1. Cd₂Hg₃STe₄ in #8, neutral vacancy on the tellurium sublattice (site 4 of 4), 30-atom supercell, referenced to the pure elements: DFT-HSE06 E_f 1.25 eV
2. CaMg₂Rh in #62, neutral vacancy on the calcium sublattice, 32-atom supercell, referenced to the pure elements: SCAN+rVV10 (remark: doubtful: it includes the strain energy of another functional's geometry) E_f 2.41 eV
3. VW₄CN₄ in #156, neutral vacancy on the tungsten sublattice (site 4 of 4), 40-atom supercell, referenced to the pure elements: DFT-r2SCAN E_f -1.27 eV
4. Sc₃InGaN₅ in #160, neutral oxygen interstitial, 40-atom supercell, referenced to the pure elements: WC (remark: doubtful: it includes the strain energy of another functional's geometry) E_f 0.88 eV
5. Ra₂IrNiO₆ in #225, neutral vacancy on the oxygen sublattice, 30-atom supercell, referenced to the pure elements: r²SCAN+rVV10 (remark: doubtful: it includes the strain energy of another functional's geometry) E_f 3.21 eV
6. YScIn₂N₄ in #12, neutral copper interstitial, 32-atom supercell, referenced to the pure elements: r²SCAN+rVV10 (remark: doubtful: it includes the strain energy of another functional's geometry) E_f 4.82 eV
7. Pd₇Te in #225, neutral vacancy on the palladium sublattice (next to 12 Pd), supercell of 32 atoms, under tellurium-rich conditions: DFT-PBEsol E_f 1.43 eV
8. Ca₂Pt₃Cu in #166, neutral antisite copper on the calcium sublattice, 24-atom supercell, referenced to the pure elements: DFT-HSE06 (remark: doubtful: it includes the strain energy of another functional's geometry) E_f 1.90 eV